## FeMn6N2Sn (space group P4/mmm)
r²SCAN results
bulk modulus: 125 GPa

## luzonite-type Ga3InN4
r²SCAN results
density: 6.39 g/cm³
energy above competing phases: 55 meV/atom
cohesive energy: 4.22 eV/atom

## GaHf6N3 (space group P21/m), (100) face
r²SCAN results
surface energy: 1.82 J/m2

## FeCu3Al6 (space group P3m1)
r²SCAN results
bulk modulus: 116 GPa

## BiHg2La (space group P4/mmm), (111) face
RPA, on RPBE's structures results
remark: relaxed again to a volume 9% larger than its try's
adsorption energy of OH in the RPA: -0.90 eV

## As2GeSe4 (space group R-3m)
vdW-DF-cx results
density: 5.74 g/cm³
energy above competing phases: 1 meV/atom

## Ag2AlGaO4 (space group P-3m1), (10-10) face
the study of adsorption in HSE06+D4 (starting from r2SCAN's structures) results
adsorption energy of CO by HSE06+D4: -0.49 eV

## MnO16Zr7 (space group P1)
r²SCAN results
shear modulus: 89 GPa
Young's modulus: 235 GPa

## FeGeV2 (space group P42/mmc)
r²SCAN results
largest atomic moment: 2.53 μB
magnetisation: 0.36 T
size of the spin polarisation at Fermi level: 23 %
lead of parallel spins over the best other order: 30 meV per magnetic atom

## CdSb2 (space group I4122)
HSE06 with spin-orbit coupling results
calculated band gap: 0.32 eV

## C3HfZr2 (space group P-3m1), (10-12) face
r²SCAN results
work function: 4.08 eV

## Sm5Tl4 (space group I4/mmm)
r²SCAN results
mean surface energy of the equilibrium shape: 0.90 J/m²
share of the equilibrium shape on its main form of face: 31 %
flatness of the equilibrium shape: 1
elongation of the equilibrium shape: 1.03
sphericity of the equilibrium shape: 0.95